DFT results

| formula | symmetry | system | method | remark | result |
|---|---|---|---|---|---|
| Cs2Te | Pbcm, orthorhombic | - | DFT-r2SCAN | - | net magnetization 0.00 Bohr magnetons per atom |
| CaB4O6F2 | P-3, trigonal | spin polarization neglected | DFT-r2SCAN | - | atomic volume 9.8 A^3/atom |
| SmKP2S6 | P2_1, monoclinic | - | DFT-PBE | 4f moments left out | net magnetization 0.00 Bohr magnetons per atom |
| ZnCuBaAs2 | P4/nmm, tetragonal | - | DFT-r2SCAN | - | shear modulus 28 GPa; tensile modulus 73 GPa |
| CoNiO2 | R-3m, rhombohedral | - | DFT-HSE06 | - | computed E_gap 3.60 eV |
| PtMnGe2O6 | Cmmm, orthorhombic | - | DFT-r2SCAN | - | computed E_gap 0.00 eV |
| Li2ZrS3 | C2/c | - | DFT-PBE | - | ΔHf -1.51 eV/atom |
| FeBPO6H2 | P3_221, trigonal | - | r2SCAN+U | - | ΔHf -2.03 eV/atom |
| Sb3AsS6 | P-1, triclinic | - | r2SCAN+rVV10 | - | gravimetric O2 uptake in the first step 19.0 % |
| Ga2Co3Ge2 | R3m, rhombohedral | - | DFT-r2SCAN | - | density 8.59 g/cm³; cohesive energy of the solid 4.04 eV/atom; density of states at the Fermi energy 0.264 per eV per atom |
| MgTlLiTe2 | Pmm2, orthorhombic | - | DFT-r2SCAN | - | computed E_gap 1.84 eV |
| Lu3SbF12 | Pm, monoclinic | - | DFT-r2SCAN | - | density 7.38 g/cm³; E_hull (compound itself excluded from the hull) 30 meV/atom; cohesive energy of the solid 5.51 eV/atom |